Relaxed structures from a DFT study of the gas-phase silylation HfI4 + Si2Cl6 → Hf(SiCl3)I3 + SiCl3I

They can include metastable forms and fragments. Learned potentials proposed many of the starting structures.

A free molecule (3 Cl, 1 Hf, 3 I and 1 Si atoms, singlet), relaxed in ωB97X-D3(BJ):
8
pbc="F F F"
Hf 0.258 -0.655 0.956
Cl 0.063 -1.072 -1.652
Si -0.337 0.993 -1.009
Cl -2.203 1.427 -1.689
Cl 0.979 2.146 -2.046
I -1.641 -2.414 1.515
I 0.128 1.127 2.911
I 2.753 -1.552 1.015

The products' complex (6 Cl, 1 Hf, 4 I and 2 Si atoms, singlet), relaxed in ωB97X-D3(BJ):
13
pbc="F F F"
Hf -0.104 -0.782 1.83
I -2.101 -1.53 3.39
I 1.032 -3.089 1.063
I 1.489 0.473 3.573
I 1.83 0.672 -0.014
Cl 0.068 1.112 -3.192
Si 1.555 0.053 -2.355
Cl 3.31 0.532 -3.227
Cl 1.197 -1.912 -2.528
Si -1.706 1.136 0.898
Cl -1.3 2.706 -0.355
Cl -3.7 1.321 1.29
Cl -1.571 -0.693 -0.374
